Crystal	System	Functional	Quadrupole coupling eQVzz/h of ⁶⁹Ga [MHz]	Field-gradient asymmetry η	Net spin on the atom (in its Voronoi cell) [electrons]	Net s spin on the atom (in its PAW sphere) [electrons]	Net p spin on the atom (in its PAW sphere) [electrons]	Net d spin on the atom (in its PAW sphere) [electrons]
wurtzite GaN	nearest-neighbor Fe_Ga–Al_Ga pair, charge 0, spin 5/2, about C1 symmetry, nucleus: Ga with 4 N at 1.94 to 1.95 Å, 3.18 Å from the atom with the most spin, the higher in isotropic coupling's size of 2 such	HSE06	-2.26	0.76	0.009	0.002	0.004	0.004